Crystal; System; Functional; Remark; Molar reaction enthalpy ΔrH at T = 298 K [kJ mol⁻¹]
the gas-phase abstraction Rh(Me-amd)(CO)2 + CH3 → Rh(CH3NC(CH3)NCH2)(CO)2 + CH4; Me-amd: N,N'-dimethylacetamidinate; PW6B95-D3(BJ)//ωB97X-D3(BJ); the same calculation in ωB97M-V missed its lab check on transition metals' reaction enthalpies; -89.9